When the gas-phase protolysis TaH3Cp2 + PH3 → TaH2(PH2)Cp2 + H2 is calculated with r²SCAN-D4//ωB97X-D3(BJ) (remark: the same calculation in ωB97M-V missed its lab check on activation energies), the enthalpic barrier at 298 K from infinitely separated reactants along the singlet reaction path is 152.3 kJ/mol.
When the gas-phase abstraction ZrF4 + GeH3 → ZrF3 + GeH3F is calculated with ωB97M-V//ωB97X-D3(BJ) (remark: this method missed its lab check on activation energies; the saddle lies below the separated products), the activation enthalpy at 298 K relative to the separated reactants on the doublet surface is 82.8 kJ/mol.
When the gas-phase protolysis Ti(N(CH3)2)3Cp + CH3OH → Ti(N(CH3)2)3(CH3O) + CpH is calculated with PW6B95-D3(BJ)//ωB97X-D3(BJ) (remark: the same calculation in ωB97M-V missed its lab check on activation energies; part of the path wasn't followed, so the barrier may be higher), the enthalpic barrier at 298 K from infinitely separated reactants along the singlet reaction path is 69.5 kJ/mol.
When the gas-phase ligand exchange GeH4 + Al(N(CH3)2)3 → GeH3N(CH3)2 + AlH(N(CH3)2)2 is calculated with r²SCAN-D4//ωB97X-D3(BJ) (remark: not checked against measurements; the saddle lies below the separated products), the enthalpic barrier at 298 K from infinitely separated reactants along the singlet reaction path is 43.9 kJ/mol.
We ran ωB97M-V//ωB97X-D3(BJ) on the homogeneous gas-phase protolytic reaction between SiCl₂F₂ and HF producing SiClF₃ and HCl (remark: this method missed its lab check on activation energies) and found that its enthalpic barrier at 298 K from infinitely separated reactants along the singlet reaction path is 101.3 kJ/mol.
When the homogeneous gas-phase protolytic reaction between MoO₂(CH₃O)Cl and CH₃OH producing MoO₂(CH₃O)₂ and HCl is calculated with r²SCAN-D4//ωB97X-D3(BJ) (remark: the same calculation in ωB97M-V missed its lab check on activation energies; the saddle lies below the separated products), the enthalpic barrier at 298 K from infinitely separated reactants along the singlet reaction path is 10.4 kJ/mol.
We ran PW6B95-D3(BJ)//ωB97X-D3(BJ) on the homogeneous gas reaction in which MoO₂I₂ and SiCl₄ swap ligands to yield MoO₂ClI and SiCl₃I (remark: not checked against measurements) and found that its enthalpic barrier at 298 K from infinitely separated reactants along the singlet reaction path is 119.3 kJ/mol.
When the homogeneous gas reaction in which BCl(CH₃)₂ and Al(CH₃)₃ swap ligands to yield B(CH₃)₃ and Al(CH₃)₂Cl is calculated with r²SCAN-D4//ωB97X-D3(BJ) (remark: not checked against measurements), the enthalpic barrier at 298 K from infinitely separated reactants along the singlet reaction path is -27.3 kJ/mol.
When the gas-phase reaction of V(N(CH₃)₂)4 with N₂H₄ to form V(N(CH₃)₂)3(NH₂NH) and HN(CH₃)₂ is calculated with PW6B95-D3(BJ)//ωB97X-D3(BJ) (remark: the same calculation in ωB97M-V missed its lab check on activation energies; part of the path wasn't followed, so the barrier may be higher), the activation enthalpy at 298 K relative to the separated reactants on the doublet surface is 60.3 kJ/mol.
We ran CCSD(T)//ωB97X-D3(BJ) on the gas-phase protolysis PtH2(MeCp)(CH3) + H2 → PtH3(MeCp) + CH4 (remark: the same calculation in ωB97M-V missed its lab check on activation energies; part of the path wasn't followed, so the barrier may be higher; its basis overbinds saddles with such heavy atoms, so the barrier is probably too low) and found that its enthalpic barrier at 298 K from infinitely separated reactants along the singlet reaction path is 189.0 kJ/mol.
We ran ωB97M-V//ωB97X-D3(BJ) on the gas-phase abstraction Co(tmeda)Cl2 + O → Co(CH3N(CH2)CH2CH2N(CH3)CH3)Cl2 + OH (tmeda: tetramethylethylenediamine) (remark: this method missed its lab check on activation energies; spin-contaminated; a far lower saddle may exist) and found that its activation enthalpy at 298 K relative to the separated reactants on the doublet surface is -32.8 kJ/mol.
When the gas-phase ligand exchange AlH(CH3)2 + SiH4 → AlH2(CH3) + SiH3CH3 is calculated with CCSD(T)//ωB97X-D3(BJ) (remark: not checked against measurements), the enthalpic barrier at 298 K from infinitely separated reactants along the singlet reaction path is 93.9 kJ/mol.
We ran CCSD(T)//ωB97X-D3(BJ) on the gas-phase protolysis SnCl4 + CH3C(O)OH → Sn(CH3C(O)O)Cl3 + HCl (remark: the same calculation in ωB97M-V missed its lab check on activation energies; its basis overbinds saddles with such heavy atoms, so the barrier is probably too low) and found that its enthalpic barrier at 298 K from infinitely separated reactants along the singlet reaction path is 37.1 kJ/mol.
When the gas-phase ligand exchange PtCl2(CO)2 + SiF4 → PtClF(CO)2 + SiClF3 is calculated with PBE0-D3(BJ)//ωB97X-D3(BJ) (remark: not checked against measurements), the enthalpic barrier at 298 K from infinitely separated reactants along the singlet reaction path is 132.6 kJ/mol.
When the gas-phase ligand exchange Cu(dmap)2 + AlCl3 → Cu(dmap)Cl + Al(dmap)Cl2 (dmap: 1-dimethylamino-2-propoxide) is calculated with r²SCAN-D4//ωB97X-D3(BJ) (remark: not checked against measurements), the activation enthalpy at 298 K relative to the separated reactants on the doublet surface is -112.3 kJ/mol.
We ran PW6B95-D3(BJ)//ωB97X-D3(BJ) on the bimolecular oxidative-addition reaction between Rh(CH₂CHCH₂)(CO)₂(g) and HBr(g) producing RhH(CH₂CHCH₂)Br(CO)₂(g) (remark: the same calculation in ωB97M-V missed its lab check on activation energies) and found that its enthalpic barrier at 298 K from infinitely separated reactants along the singlet reaction path is 45.9 kJ/mol.